DFT results

| formula | case | theory | remark | thermochemical onset at 0 K [eV] |
|---|---|---|---|---|
| gas-phase dissociative electron attachment e⁻ + V(O)Me2 → V(O)Me⁻ + CH3 | - | PBE0-D3(BJ)//ωB97X-D3(BJ) | not checked against measurements | 1.18 |
| process MoOCl2(g) + e⁻ → MoCl2(g) + O⁺(g) + 2e⁻ | - | ωB97M-V//ωB97X-D3(BJ) | not checked against measurements | 20.31 |
| process C2HF5(g) + e⁻ → C2F5(g) + H⁺(g) + 2e⁻ | parent molecule: pentafluoroethane | PBE0-D3(BJ)//ωB97X-D3(BJ) | - | 17.81 |
| gas-phase dissociative electron attachment e⁻ + SiCl3(NEtMe) → SiCl2(NEtMe)⁻ + Cl | - | ωB97M-V//ωB97X-D3(BJ) | not checked against measurements | 2.42 |